DFT results

r2SCAN+D4 run on vulcanite CuTe in Pmmn, #59 finished: bulk modulus K = 27 GPa
r2SCAN run on Ba6Y2Al4O15 in P2/c finished: bulk modulus K = 104 GPa [expt.: Ba6Y2Al4O15 (phase not stated): bulk modulus 89.8 GPa (ceramic)]
r2SCAN run on BiSb3 in P2/m finished: bulk modulus K = 32 GPa
r2SCAN run on FeNiPt in Imm2 finished: bulk modulus K = 216 GPa
r2SCAN run on Sc₂SiS in Cmcm, #63 finished: bulk modulus K = 104 GPa
r2SCAN run on Tb₂Ni₆ZnAl₈Si in Cmmm, #65 finished: bulk modulus K = 130 GPa
r2SCAN run on W₆Fe₇ mu phase finished: bulk modulus K = 218 GPa
r2SCAN run on SrRh₂O₄ in P2/c, #13 finished: bulk modulus K = 131 GPa
PBEsol run on LaSn₆Ru₃IrTe₆ in R3̄, #148 finished: bulk modulus K = 93 GPa
r2SCAN run on LaBiMgSiO6 in P21 finished: bulk modulus K = 146 GPa
PBEsol run on ScTi3N4 in Pm-3m finished: bulk modulus K = 277 GPa
r2SCAN+U run on MgMo₂O₄ in Fd3̄m, #227 finished: bulk modulus K = 158 GPa
r2SCAN+rVV10 run on Sb₂Se₂S in P6₃mc, #186 finished: bulk modulus K = 36 GPa
r2SCAN run on CuNi8F24 in P1 finished: bulk modulus K = 59 GPa
r2SCAN run on CaHg₃BrF in P4/nmm, #129 finished: bulk modulus K = 18 GPa
r2SCAN run on Mg₄Zr₁₂C₃N₁₃ in R3̄m, #166 finished: bulk modulus K = 237 GPa
PBEsol run on Ti₆Sb₂O in P3̄m1, #164 finished: bulk modulus K = 144 GPa
r2SCAN+U run on Mg₄NiO₅ in R3̄m, #166 finished: bulk modulus K = 173 GPa
r2SCAN run on wurtzite GeC finished: bulk modulus K = 190 GPa
r2SCAN run on Co₄Sn₆Te₃S₃ in R3̄, #148 finished: bulk modulus K = 82 GPa
r2SCAN+rVV10 run on AgCuInGaTe₄ in I4̄, #82 finished: bulk modulus K = 51 GPa
r2SCAN run on AgPdAuO₄ in Pmc2₁, #26 finished: bulk modulus K = 45 GPa
r2SCAN run on YMg₂SbO₆ in C2/m, #12 finished: bulk modulus K = 120 GPa
r2SCAN run on Lu3YC3 in R3c finished: bulk modulus K = 96 GPa
r2SCAN run on γ′-TiNi₃ finished: bulk modulus K = 213 GPa
r2SCAN run on Pd₈Ge in I4/mmm, #139 finished: bulk modulus K = 183 GPa
r2SCAN run on Cs₂WSe₂S₂ in Pnma, #62 finished: bulk modulus K = 13 GPa
r2SCAN run on ErNbRu₂ in Fm3̄m, #225 finished: bulk modulus K = 189 GPa
r2SCAN run on Cs₂NaP₃O₉ in P2₁3, #198 finished: bulk modulus K = 20 GPa
r2SCAN run on InSb2Se4I in C2/m finished: bulk modulus K = 10 GPa
r2SCAN+U run on Lu₃Cu₆ScIn₂O₁₂ in P3̄1m, #162 finished: bulk modulus K = 137 GPa
r2SCAN+U run on TaV2O6 in P41 finished: bulk modulus K = 225 GPa